According to mBJ, Sc₄InN₅ in No. 12 has a hole effective mass m_h* harmonically averaged over directions of 0.672 m_e.
At the GGA-PBEsol level, a free-standing 2D crystal of NbMoSe₂Te₂ (+1.5% biaxial strain in its plane) shows an average nearest-neighbor distance of 2.622 Å, a height difference Δz between the highest and lowest atoms of 3.922 Å, a d_min(Se–first shell) of 2.531 Å and a d_max from Se to its first coordination shell of 2.627 Å.